First-principles data

- beta-Ga₂O₃, Sn_Ga-Li_Ga complex, charge +1, spin 1, on the Ga site with 4 O at a mean 1.84 Å and the Ga site with 6 O at a mean 2.00 Å, about Cs symmetry, nucleus: Ga with 4 O at 1.82 to 1.86 Å, 3.31 Å from the atom with the most spin, mean of 2 alike: PBEsol on HSE06 geometries (remark: the sign means little, as η is near 1) quadrupole coupling eQVzz/h of ⁶⁹Ga 17.3 MHz
- hexagonal GaN, Nᵢ-Si_Ga complex, charge +1, spin 1/2, about Cs symmetry, nucleus: Ga with 4 N at 1.90 to 1.92 Å, 1.9 Å from the atom with the most spin, mean of 2 alike: DD-PBE0 on HSE06 geometries quadrupole coupling eQVzz/h of ⁶⁹Ga 19.6 MHz, net spin on the atom (in its Voronoi cell) -0.004 electrons